Calculated properties

| compound | space group | system | theory | remark | initial-state shift in Zr 3d core-electron binding energy (ΔCEBE) from its perfect-crystal value, for a single atom 3.4 Å from the defect center [eV] |
|---|---|---|---|---|---|
| ordered Hf0.5Zr0.5O2 | Pc | (Ti_{Hf} + Sr_{Hf}) complex, polar orthorhombic phase, Hf and Zr in alternate (001) planes, charge -2 | DFT (r2SCAN) | such values missed their lab check, which had only other elements | -0.63 |